{"formula": "clean (101) face of TiO2 in the anatase structure", "case": "surface O atom (bonded to 2 Ti, and to Si of the adsorbate; 0.2 Å above the adsorbate-free surface's top heavy atom) beside the adsorbed product of the step SiMe3(NMe2) → SiMe3* + NMe2*, 0.86 nm⁻² coverage", "xc": "r²SCAN+rVV10", "remark": "the product may have lower forms", "distance from O to its nearest bonded Ti neighbour [Å]": 2.03, "maximum O–Ti bond length [Å]": 2.06, "O–Si bond length to the adsorbate [Å]": 1.68}